compound	space group	system	method	result
(001) tetragonal MgRuGe surface	P4/nmm, #129	sites: 1	RPA, on RPBE's structures	E_ads(H) from the RPA -0.01 eV; CH3 adsorption energy (RPA) 0.47 eV; atomic hydrogen adsorption energy minus CH3 adsorption energy within the random-phase approximation (RPA) -0.49 eV
B2 YAg	-	-	r2SCAN meta-GGA	total magnetic moment per atom 0.00 Bohr magnetons per atom